Computed values

compound & symmetry & functional & remark & density of states within about 0.2 eV of the Fermi level [states/eV per atom] \\
\hline
Nb5Al2C3 & R-3m & PBE & doubtful & 0.330 \\